Simulation summary

RuCo2NiSi8 [P2/m] | PBEsol | E_f: -0.5 eV per atom